DFT results

formula & space group & case & theory & remark & enthalpy of formation [eV/atom] \\
\hline
AuCu$_{3}$Li$_{6}$ & C2 & - & SevenNet-l3i5 (machine-learned potential) & - & -0.15 \\
Au$_{5}$Pd$_{4}$ & C2/m & - & DFT (LDA) & - & -0.09 \\
ordered BaAl$_{1.5}$Ga$_{0.5}$Se$_{4}$ & Pm & - & DFT-PBEsol & - & -1.23 \\
ordered Hf$_{1.5}$Zr$_{0.5}$NTe & P3m1 & - & DFT-r2SCAN & - & -1.16 \\
CuNV$_{3}$ & Pm$\bar{3}$m & - & DFT-r2SCAN & - & -0.52 \\
Mg$_{3}$Pb$_{3}$Pd$_{2}$Ru & P$\bar{6}$2m & - & DFT-r2SCAN & - & -0.23 \\
AlCu$_{2}$Rh & Pmm2 & - & optB88-vdW & doubtful: it includes the strain energy of another functional's geometry & -0.26 \\
ordered Zn$_{0.5}$Hg$_{0.5}$Se$_{0.5}$Te$_{0.5}$ & P3m1 & - & SevenNet-l3i5 (machine-learned potential) & - & -0.36 \\
KBiSn2O6 & R3 & - & DFT-PBEsol & - & -1.62 \\
Rh$_{2}$Si$_{2}$U & I4/mmm & - & rVV10 & - & -0.79 \\
ordered GeS$_{0.25}$Se$_{0.25}$Te$_{0.5}$ & Cmmm & - & DFT-r2SCAN & - & 0.00 \\
Mn$_{3}$Mo & Cmcm & - & DFT-PBEsol & - & 0.08 \\
Mg5In & Amm2 & - & DFT-HSE06 & - & -0.05 \\
C$_{6}$H$_{21}$BN$_{3}$P & Cc & - & PET-OMAD-S+D3(BJ) (machine-learned potential) & - & -0.19 \\
ordered NiIr$_{2}$Ga$_{0.5}$Al$_{0.5}$ & P4/mmm & - & r²SCAN-L & doubtful & -0.31 \\
Ti3Cr3C4 & P3m1 & - & mBEEF & doubtful: it includes the strain energy of another functional's geometry & -0.16 \\
CaF$_{6}$RbRh & F$\bar{4}$3m & - & MS2 & doubtful: it includes the strain energy of another functional's geometry & -2.45 \\
AgY$_{4}$Zn & P4/mmm & - & SCAN & - & -0.26 \\
Nb3GeN & Cmcm & - & DFT-PBEsol & - & -0.88 \\
CrLi$_{2}$O$_{4}$Rb & I$\bar{4}$2m & spins ferromagnetic & DFT-PBEsol & - & -1.97 \\
Cu$_{6}$InNi & P$\bar{6}$m2 & - & PET-OMat-S (machine-learned potential) & - & 0.05 \\
BiLu$_{4}$P$_{3}$ & Pm$\bar{3}$m & - & MACE-MPA-0 (machine-learned potential) & - & -1.24 \\
CrIn$_{2}$Ir$_{2}$NiTi$_{2}$ & P$\bar{4}$m2 & - & DFT (LDA) & - & -0.36 \\
InN$_{2}$SiTi$_{4}$ & P$\bar{6}$m2 & - & DFT-r2SCAN & - & -1.27 \\